Simulation summary

Compound & Space group & Method & R at λ = 450 nm [%] & R at λ = 550 nm [%] & R at λ = 633 nm [%] & R at λ = 650 nm [%] \\
\hline
ThSe & Fm-3m & r²SCAN+rVV10 & 21 & 64 & 76 & 77 \\